DFT results

Q: What does HSE06 give for Li on C's site in 3C-SiC (space group F-43m) (charge +1, 2 unpaired electrons, Li relaxed off the site, like an interstitial beside a vacancy) (remark: from a small supercell, whose images affect the defect strongly; rough, as a distortion around the defect is nearly unstable)?
A: The k_stretch(Li–Si) for the 7th closest Si to Li among those adjacent to it or to its initial site is 0.1 eV/Å².